Simulation summary

HSE run on distorted infinite-layer FeCaO2 finished: largest sphere-integrated Fe moment magnitude = 3.37 μ_B
HSE run on VCrI4 in No. 2 finished: largest sphere-integrated Cr moment magnitude = 3.72 μ_B, largest sphere-integrated V moment magnitude = 2.69 μ_B
HSE run on Ce2Na5F12 in No. 12 finished: largest sphere-integrated Ce moment magnitude = 0.47 μ_B
HSE run on PdNiLa2O6 in No. 14 finished: largest sphere-integrated Ni moment magnitude = 1.65 μ_B
HSE run on Sr8Rh3IrO16 in I-4 finished: largest sphere-integrated Ir moment magnitude = 0.79 μ_B, largest sphere-integrated Rh moment magnitude = 0.56 μ_B, largest sphere-integrated O moment magnitude = 0.13 μ_B
HSE run on CrTlNa2F8 in No. 65 finished: largest sphere-integrated Cr moment magnitude = 2.40 μ_B
HSE run on Mn3Cu2O8 in No. 12 finished: largest sphere-integrated Mn moment magnitude = 2.62 μ_B, largest sphere-integrated Cu moment magnitude = 0.77 μ_B
HSE run on VMnF4 in No. 65 finished: largest sphere-integrated Mn moment magnitude = 4.28 μ_B, largest sphere-integrated V moment magnitude = 2.29 μ_B